trigonal BeCaSSe (P3m1) was studied in PBEsol+D3(BJ), where its conduction-band effective mass equals 0.27 m_0. 4H-Ag (P63/mmc) (-2.4% uniaxial strain along [11-20]) was studied in DFT (PBEsol) (remark: doubtful), where its energy difference ΔE with respect to the unstrained lattice equals 3.035 meV atom⁻¹. tetragonal Ta2VC3 (P4/nmm) was studied in hybrid DFT (HSE06) (remark: without LO-TO splitting), where its highest-frequency Γ mode without LO–TO splitting equals 771 cm-1. trigonal K3Ta2SbO9 (P-3m1) was studied in MACE-MPA-0 (machine-learned potential), where its formation energy from the elements equals -2.45 eV per atom. monoclinic Rb2AcYSe4 (P2/m) was studied in TPSSh, where its calculated energy band gap equals 2.87 eV. hexagonal dihafnium sulfide (P63/mmc) (under biaxial strain of +2.4% in the (10-10) plane) was studied in MACE-MPA-0 (machine-learned potential), where its volume per atom equals 20.2 A^3/atom. trigonal silicon carbide (P3m1) (+3% axial strain in the [11-20] direction) was studied in GLLB-SC, where its calculated energy band gap equals 2.61 eV. In experiments on unstrained SiC (6H, P63mc), the band gap is 3.05 eV (approximate). Within hybrid DFT (HSE06), Cu2ZrS3 (C2/m) is found to have a formation energy from the elements of -1.05 eV per atom.